| Compound | Space group | Case | Method | Result |
|---|---|---|---|---|
| HfZrCo₄ | F-43m, cubic | - | PBEsol | average volume per atom 13 Å³/atom |
| CdMn2NAs | Cmcm | - | PBEsol | density 7.612 g/cm^3; nearest-neighbor distance averaged over all atoms 2.041 Å; lattice constant a 3.609 Å; lattice constant b 11.00 Å; cell parameter along the c axis 6.842 Å; average distance from the Cd site to its 4 nearest neighbors 2.563 Å |
| MgZr2Rh | P4mm | at 1.5 GPa | r2SCAN | lattice constant a 3.240 Å; cell parameter along the c axis 7.383 Å; density 6.635 g/cm^3; nearest-neighbor distance averaged over all atoms 2.840 Å; shortest Rh–neighbor distance in the first coordination shell 2.743 Å; longest center-to-vertex distance in the Rh coordination polyhedron 2.772 Å |
| Ba₂Al | I4/mmm, tetragonal | - | PET-MAD-S 1.6 (machine-learned potential) | average volume per atom 45 Å³/atom |